| compound | system | theory | remark | result |
|---|---|---|---|---|
| hydroxylated α-cristobalite SiO2(101) (single silanols, 4.9 OH/nm²) | reaction O-H* + BEt3 → O-BEt2* + C2H6 (first ligand exchange), cell area 1.63 nm² | HSE06-D3(BJ)//r2SCAN+rVV10 with a ωB97M-V cluster correction | not checked against measurements | reactant adsorption energy (negative if bound) -0.59 eV; overall reaction energy ΔE (isolated reactants → isolated products) -1.68 eV; reaction energy ΔE from non-interacting reactants to adsorbed products, desorption not included -1.96 eV; desorption energy of the gas-phase product 0.29 eV |
| amorphous In-Ga-Zn-O (In:Ga:Zn = 2:1:2) | O atom (bonded to 2 Ga and 1 Zn; to 1 In, 2 Ga and 1 Zn without the defect; 3.30 Å from the defect) at interstitial H (charge -1; as a hydroxyl; nearest metals Zn at 2.3 Å, Zn at 2.4 Å, In at 2.4 Å, Zn at 2.5 Å and Ga at 3.3 Å) | LAK on r2SCAN geometries | such values missed their lab check; a learned potential made the glass; it may ionize in a larger cell; metals trap two of the electrons, and in HSE06 such forms are almost never as stable as charge +1 | C_Q(¹⁷O) 4.86 MHz |